First-principles data

Q: What does DFT-r2SCAN give for Sc5PBi3As (Imm2)?
A: The volume is 24 Å³/atom.

Task: estimate the DFT-r2SCAN result for Ca4CuSe5 (Immm).
Answer: volume 25 Å³/atom

Q: What does DFT-PBEsol give for Ca2LaGa6 (P6/mmm)?
A: The volume is 23 Å³/atom.

Q: What does DFT-r2SCAN give for CoPdNi2 (P4/mmm)?
A: The volume is 12 Å³/atom.

Task: estimate the DFT-r2SCAN result for Hf2Au2In (P42/mnm).
Answer: volume 20 Å³/atom

Task: estimate the DFT-r2SCAN result for TaNb3Ir8 (P1).
Answer: volume 15 Å³/atom

Task: estimate the DFT-r2SCAN result for KPtF6 (R-3m).
Answer: volume 15 Å³/atom

Task: estimate the DFT-PBEsol result for Y4O3 (Fmmm) (remark: doubtful: it relaxed to a cell whose proportions differ from the given one's by over 8%).
Answer: volume 16 Å³/atom

Q: What does PET-MAD-S 1.6 (machine-learned potential) give for Ti8In (I4/mmm)?
A: The volume is 18 Å³/atom.

Q: What does PET-OMat-S (machine-learned potential) give for Ni6In2SnSb (P-6m2)?
A: The volume is 16 Å³/atom.

Q: What does PET-MAD-S 1.6 (machine-learned potential) give for Ba2SrCa (F-43m)?
A: The volume is 55 Å³/atom.

Task: estimate the DFT-PBEsol result for BaAuGe2 (Cmcm).
Answer: volume 24 Å³/atom